First-principles data

Task: estimate the DFT (r2SCAN) result for monoclinic V33Cr3B16As6 [C2].
Answer: crystallographic density Dx 6.48 g/cc, formation energy ΔEcp relative to the most competing phases 21 meV atom⁻¹, cohesive energy Ec 5.58 eV/atom and DOS at EF 0.36 per eV per atom

Task: estimate the DFT (r2SCAN) result for monoclinic ZnAl3O5 [C2/m].
Answer: crystallographic density Dx 4.13 g/cc, formation energy ΔEcp relative to the most competing phases 216 meV atom⁻¹ and cohesive energy Ec 5.69 eV/atom

Task: estimate the r²SCAN+rVV10 result for monoclinic Cu2PSe4F [C2/m].
Answer: crystallographic density Dx 4.66 g/cc, formation energy ΔEcp relative to the most competing phases 42 meV atom⁻¹, cohesive energy Ec 3.46 eV/atom and DOS at EF 0.44 per eV per atom

Q: What does DFT (r2SCAN) give for W5Si3-type V5Si3?
A: The crystallographic density Dx is 5.48 g/cc, the formation energy ΔEcp relative to the most competing phases is -74 meV atom⁻¹, the cohesive energy Ec is 5.28 eV/atom and the DOS at EF is 0.58 per eV per atom.
In the lab, V5Si3 (I4/mcm) shows a density of 5.36 g/cm³ (tetragonal).

Task: estimate the DFT (r2SCAN) result for rhombohedral CoGaAl [R3m].
Answer: crystallographic density Dx 5.95 g/cc, formation energy ΔEcp relative to the most competing phases 101 meV atom⁻¹, cohesive energy Ec 3.98 eV/atom and DOS at EF 0.30 per eV per atom

Q: What does r²SCAN+rVV10 give for La2ZnNiS5 [I4/mmm]?
A: The crystallographic density Dx is 5.26 g/cc, the formation energy ΔEcp relative to the most competing phases is 239 meV atom⁻¹, the cohesive energy Ec is 4.88 eV/atom and the DOS at EF is 0.21 per eV per atom.

Q: What does r²SCAN+rVV10 give for trigonal Pt3SnSe6 [P3m1] (NSP calculation)?
A: The crystallographic density Dx is 9.07 g/cc, the cohesive energy Ec is 4.22 eV/atom and the DOS at EF is 0.248 per eV per atom.

Q: What does DFT (r2SCAN) give for monoclinic Sr2Ga3Si4 [C2/m]?
A: The crystallographic density Dx is 3.90 g/cc, the formation energy ΔEcp relative to the most competing phases is 68 meV atom⁻¹, the cohesive energy Ec is 3.76 eV/atom and the DOS at EF is 0.23 per eV per atom.

Task: estimate the DFT (r2SCAN) result for tetragonal Cu2RuO4 [P4_1].
Answer: crystallographic density Dx 6.45 g/cc, formation energy ΔEcp relative to the most competing phases 94 meV atom⁻¹ and cohesive energy Ec 4.49 eV/atom

Task: estimate the r²SCAN+rVV10 result for monoclinic CuZnCoFeS4 [P2].
Answer: crystallographic density Dx 4.24 g/cc, formation energy ΔEcp relative to the most competing phases 26 meV atom⁻¹ and cohesive energy Ec 4.11 eV/atom

Task: estimate the DFT (r2SCAN) result for cubic Mo [P4_132] (NSP calculation).
Answer: crystallographic density Dx 9.90 g/cc, cohesive energy Ec 5.27 eV/atom and DOS at EF 0.816 per eV per atom
As measured, Mo (Im-3m) has a density of 10.22 g/cm³ (at STP) and a cohesive energy of 6.83 eV per atom (sublimation energy).

Q: What does DFT (r2SCAN) give for orthorhombic Ac2Fe2GeSi3 [Amm2]?
A: The crystallographic density Dx is 7.25 g/cc, the cohesive energy Ec is 4.74 eV/atom and the DOS at EF is 0.273 per eV per atom.